GaSb (gallium(III) antimonide) by PET-MAD-S 1.6 (machine-learned potential) => atomic volume 28.9 A^3/atom